First-principles data

AcAgOS in P4/nmm | DFT-r2SCAN | ∂Eg/∂p 30.8 meV/GPa | calculated bandgap volume deformation potential αV -2.24 eV | calculated volume deformation potential of the minimum direct band gap -2.24 eV | incompressibility K 72.5 GPa